DFT results

| Crystal | Space group | Case | Method | Result |
|---|---|---|---|---|
| Na2CrSe2 | Immm | double counting: following, kelvin: 600 | PBEsol+DMFT at 600 K | DMFT magnetic-ion character of the band-edge states (lesser of the two edge values, 0 if there is no gap or a broad band defines it) 46 %; average long-lived magnetic moment of the Cr atoms from DMFT 4.1 Bohr magnetons |
| hexagonal Li2Fe3Ni9SiP6 | P-6 | double counting: fixed, kelvin: 600 | PBEsol+DMFT at 600 K with a fixed double counting | DMFT magnetic-ion character of the band-edge states (lesser of the two edge values, 0 if there is no gap or a broad band defines it) 0.0 % |